monoclinic CsMo3O9 (space group C2/m, no. 12) was studied in r²SCAN+U, where its effective hole mass parallel to b equals 0.38 m₀ and its hole effective mass along [001] equals 4.9 m₀.

Within r²SCAN, tetragonal Ba9SrCa2 (space group P4/mmm, no. 123) is found to have a ρ_calc of 3.12 g cm⁻³.